| Compound | Space group | Theory | Remark | Energy of formation [eV per atom] |
|---|---|---|---|---|
| In₄Ga₂As₃Sb₃ | C2, no. 5 | r²SCAN | - | -0.3 |
| MgZnSSe | P3m1, no. 156 | WC | - | -1.0 |
| RhCo₃ | Pm3̄m, no. 221 | r²SCAN | doubtful: it includes the strain energy of another functional's geometry | 0.0 |
| Ga₅Al₅C₆As₂ | P3m1, no. 156 | MACE-MPA-0 (machine-learned potential) | - | 0.2 |
| PtNiSi₂ | Pm, no. 6 | r²SCAN | doubtful: it includes the strain energy of another functional's geometry | -0.6 |
| TiSnSi2O8 | Immm | MACE-MPA-0 (machine-learned potential) | - | -2.5 |
| Ni₂Sn | P6₃/mmc, no. 194 | SevenNet-0 (machine-learned potential) | - | -0.2 |
| HfPtS₂Se₂ | P2/m, no. 10 | PBE+D3(BJ) | - | -0.9 |